Calculated properties

| compound | space group | system | functional | result |
|---|---|---|---|---|
| ScInZnSe3 | Cmcm, no. 63 | - | HSE06 | volume 25.2 Å³ per atom |
| LuYBi2 | C2/m, no. 12 | - | r2SCAN+SOC | density of states within about 0.4 eV of the Fermi level 0.153 states/eV per atom |
| SrBeSbH | P3m1, no. 156 | ε_[0001] = +1.5%, uniaxial | PBEsol | lowest optical phonon at the zone centre (negative if imaginary) 122.1 cm⁻¹ |
| Ca2AuNi2 | Immm, no. 71 | - | PET-OMat-S (machine-learned potential) | formation energy -0.38 eV per atom |
| Y2Mn4SnSi3 | Amm2, no. 38 | - | MS-B86bl | net magnetic moment 0.86 μB per atom |
| Ag4SiGeS6 | Cm, no. 8 | - | r²SCAN | mean distance from Ge to its 4 nearest neighbours 2.272 Å; mean distance from Si to its 4 nearest neighbours 2.167 Å |
| Ga6N2P3As | P3m1 | +3% biaxial strain in the (0001) plane | HSE06 | calculated band gap 0.00 eV |
| Ti2TaW5 | C2/m, no. 12 | - | SevenNet-l3i5 (machine-learned potential) | shear modulus (Hill average) 53.38 GPa; Young's modulus (Hill average) 148.0 GPa; highest zone-centre vibration of the computed cell 234.6 cm⁻¹; energy of mixing from TiW3 and TiTa3 in the Immm structure -31.64 meV/atom; Poisson's ratio (Hill average) 0.386; longitudinal speed of sound in a polycrystal 4.348 km/s |